Calculated properties

We ran DFT-r2SCAN on TiO(SO4) in C2/c, monoclinic and found that its magnetic moment is 0.00 μB per atom.
We ran DFT-r2SCAN on Ti4O5 in I4/m, tetragonal and found that its magnetic moment is 0.00 μB per atom.
We ran DFT-r2SCAN on MnFe2Ge3 in Cmmm, orthorhombic and found that its magnetic moment is 0.00 μB per atom.
When MnFeGa2 in P4/mmm, tetragonal is calculated with DFT-r2SCAN, the magnetic moment is 0.00 μB per atom.